Within r²SCAN, an O atom (neighbours Zn at 1.97 Å (which has 4 O), In at 2.18 Å (6 O), In at 2.21 Å (5 O), In at 2.27 Å (4 O); 2.56 Å from the defect) at an O vacancy holding one H (charge 0; as H on metal; the missing O was bonded to 2 In and 1 Ga; nearest metals In at 2.0 Å, Zn at 2.2 Å, Zn at 2.6 Å, Zn at 2.7 Å and Ga at 2.9 Å) in amorphous InGaZnO4 (cooled at 270 K/ps) (remark: a learned potential made the glass; it may ionize in a larger cell) is found to have a local s spin magnetization inside the PAW sphere of 0.015 electrons and a p-electron spin moment of the atom within its PAW sphere of 0.072 electrons.